Computed values

* zinc-blende BP [F-43m], interstitial Ar: HSE06 distance from the Ar atom to its nearest neighbour, B (charge +1) 1.80 Å, distance from the Ar atom to its nearest neighbour, B (charge 0) 1.90 Å